Simulation summary

| Formula | Symmetry | Case | Theory | DOS near EF (about ±0.4 eV) [states/eV per atom] |
|---|---|---|---|---|
| Ga3N2As | P3m1, trigonal | - | PBEsol | 0.127 |
| Al4HfZrC5 | R3m, rhombohedral | external pressure of 3 GPa | BLYP | 0.150 |